Calculated properties

Hf3Nb2C3N2 (I4/mmm) by r2SCAN meta-GGA → enthalpy of formation -1.29 eV per atom
BaBi2Li2Sr (P-3m1, #164) by r2SCAN meta-GGA → enthalpy of formation -1.02 eV per atom
Ga2MoTi3 (P4/mmm, #123) by SevenNet-0 (machine-learned potential) → enthalpy of formation -0.44 eV per atom
SSc2Se2 (Immm, #71) by HSE06 hybrid DFT → enthalpy of formation -2.00 eV per atom